Within LDA, SrZnB2O5 [C2] is found to have a conduction-band effective mass of 0.50 m₀. Ti2Rh2BiAs [P-4m2] was studied in HSEsol (remark: doubtful), where its conduction-band effective mass equals 0.68 m₀. trigonal SrCa2Mg6Sb6 [P-31m] was studied in r²SCAN, where its conduction-band effective mass equals 0.31 m₀. Within PBEsol, monoclinic Cd3Zn2Se3Te2 [Cm] is found to have a conduction-band effective mass of 0.06 m₀.